Simulation summary

| Formula | Space group | Theory | Remark | Result |
|---|---|---|---|---|
| SrMgLa2 | Fm-3m | r²SCAN | doubtful | λe-ph 1.042; mean free path of electrons at 300 K 1.515 nm |
| ordered ZnS₀.₂₅Te₀.₇₅ | C2/m | PET-OMat-S (machine-learned potential) | - | mean atomic volume 22.7 Å^3/atom |
| K₂AuAs | Cmcm | PBEsol | - | mean atomic volume 28.7 Å^3/atom |
| Zn2OCl2 | P-3m1 | PBEsol+D3 | - | B0 49 GPa |